formula; space group; theory; remark; result
ZnSn3O4; No. 99; LDA; -; computed band gap 1.18 eV
Bi5Sb3Se12; No. 6; MACE-MPA-0+D3(BJ) (machine-learned potential); without LO-TO splitting; top zone-centre optical mode 198 cm⁻¹